Calculated properties

Within PET-OMat-S (machine-learned potential), Hf4SnC2Se (space group P-6m2) is found to have a lowest Γ-point phonon frequency excluding acoustic modes (imaginary reported as negative) of 59.11 1/cm.

Within PET-OMAD-S (machine-learned potential), KHgS (space group C2/m) is found to have a lowest Γ-point phonon frequency excluding acoustic modes (imaginary reported as negative) of 42.11 1/cm.

Within DFT (PBEsol), ScNbB3 (space group Cmcm) is found to have a lowest Γ-point phonon frequency excluding acoustic modes (imaginary reported as negative) of 164.2 1/cm.

Hf2MnIn (space group P4/mmm) was studied in PET-OMat-S (machine-learned potential), where its lowest Γ-point phonon frequency excluding acoustic modes (imaginary reported as negative) equals 68.17 1/cm.

Within SevenNet-0 (machine-learned potential), Mn2Ga2Si (space group P-3m1) is found to have a lowest Γ-point phonon frequency excluding acoustic modes (imaginary reported as negative) of 99.92 1/cm.

Within PET-OMat-S (machine-learned potential), Hf2FeCu (space group Fm-3m) is found to have a lowest Γ-point phonon frequency excluding acoustic modes (imaginary reported as negative) of 113.1 1/cm.

LaNbMnGe2 (space group I-4m2) was studied in PET-OMat-S (machine-learned potential), where its lowest Γ-point phonon frequency excluding acoustic modes (imaginary reported as negative) equals 99.59 1/cm.

Within PET-OMat-S (machine-learned potential), Sc5Pd4Au (space group P4/mmm) is found to have a lowest Γ-point phonon frequency excluding acoustic modes (imaginary reported as negative) of 41.31 1/cm.

Mn2FePtNi2 (space group P4mm) was studied in PET-OMat-S (machine-learned potential), where its lowest Γ-point phonon frequency excluding acoustic modes (imaginary reported as negative) equals 79.35 1/cm.

Within DFT (PBEsol), Ti4Mo3 (space group C2/m) is found to have a lowest Γ-point phonon frequency excluding acoustic modes (imaginary reported as negative) of 152.8 1/cm.

Within PET-MAD-S 1.6 (machine-learned potential), Sc3PdGa2 (space group P4/mmm) is found to have a lowest Γ-point phonon frequency excluding acoustic modes (imaginary reported as negative) of 76.64 1/cm.

Within DFT (PBEsol), LaPdAgSn2 (space group P4/nmm) is found to have a lowest Γ-point phonon frequency excluding acoustic modes (imaginary reported as negative) of 35.11 1/cm.

AgAl8 (space group I4/mmm) was studied in PET-OMAD-S (machine-learned potential), where its lowest Γ-point phonon frequency excluding acoustic modes (imaginary reported as negative) equals 85.14 1/cm.

Ti2NbC (space group C2/m) was studied in PET-OMat-S (machine-learned potential), where its lowest Γ-point phonon frequency excluding acoustic modes (imaginary reported as negative) equals 59.25 1/cm.

Within EAM (force field), Ag2CuAl2 (space group R-3m) is found to have a lowest Γ-point phonon frequency excluding acoustic modes (imaginary reported as negative) of 49.79 1/cm.

Within DFT (PBEsol), Ta2Co3Sn (space group P6_3/mmc) is found to have a lowest Γ-point phonon frequency excluding acoustic modes (imaginary reported as negative) of 40.60 1/cm.

Within DFT (PBEsol), LaRuIrP2 (space group P4/nmm) is found to have a lowest Γ-point phonon frequency excluding acoustic modes (imaginary reported as negative) of 88.77 1/cm.

HfTiSi (space group P4/nmm) was studied in DFT (PBEsol), where its lowest Γ-point phonon frequency excluding acoustic modes (imaginary reported as negative) equals 108.3 1/cm.

Co5Al (space group P-62m) was studied in SevenNet-0 (machine-learned potential), where its lowest Γ-point phonon frequency excluding acoustic modes (imaginary reported as negative) equals 130.6 1/cm.

Fe3Pt2Pd (space group P4/mmm) was studied in PET-OMat-S (machine-learned potential), where its lowest Γ-point phonon frequency excluding acoustic modes (imaginary reported as negative) equals 79.99 1/cm.

KNa2VO4 (space group I-42m) was studied in DFT (PBEsol), where its lowest Γ-point phonon frequency excluding acoustic modes (imaginary reported as negative) equals 103.9 1/cm.

ordered Ta0.8Nb0.2 (space group I4/m) was studied in PET-OMat-S (machine-learned potential), where its lowest Γ-point phonon frequency excluding acoustic modes (imaginary reported as negative) equals 91.95 1/cm.

Ti6RhCu (space group I4/mmm) was studied in PET-MAD-S 1.6 (machine-learned potential), where its lowest Γ-point phonon frequency excluding acoustic modes (imaginary reported as negative) equals 90.34 1/cm.

CaCdI4 (space group C2/m) was studied in rVV10, where its lowest Γ-point phonon frequency excluding acoustic modes (imaginary reported as negative) equals 37.60 1/cm.

Within Stillinger-Weber (force field), ordered Cd0.2Hg0.2Zn0.6Te (space group Cm) is found to have a lowest Γ-point phonon frequency excluding acoustic modes (imaginary reported as negative) of 39.20 1/cm.

MnHfSb2 (space group P-3m1) was studied in DFT (PBEsol), where its lowest Γ-point phonon frequency excluding acoustic modes (imaginary reported as negative) equals 137.2 1/cm.

Within PET-MAD-S 1.6 (machine-learned potential), CaMgLaAg (space group P4mm) is found to have a lowest Γ-point phonon frequency excluding acoustic modes (imaginary reported as negative) of 81.52 1/cm.

Within DFT (PBEsol), ordered Hf0.4Zr0.6C (space group C2/m) is found to have a lowest Γ-point phonon frequency excluding acoustic modes (imaginary reported as negative) of 138.3 1/cm.

Within DFT (PBEsol), TaNbIn (space group I4mm) is found to have a lowest Γ-point phonon frequency excluding acoustic modes (imaginary reported as negative) of 145.0 1/cm.

Sr5Sn2 (space group C2/c) was studied in PET-OMat-S (machine-learned potential), where its lowest Γ-point phonon frequency excluding acoustic modes (imaginary reported as negative) equals 38.81 1/cm.

Within DFT (PBEsol), PdTl2F6 (space group P-3m1) is found to have a lowest Γ-point phonon frequency excluding acoustic modes (imaginary reported as negative) of 34.87 1/cm.

Within DFT (PBEsol), WRu2Si (space group P4/mmm) is found to have a lowest Γ-point phonon frequency excluding acoustic modes (imaginary reported as negative) of 137.9 1/cm.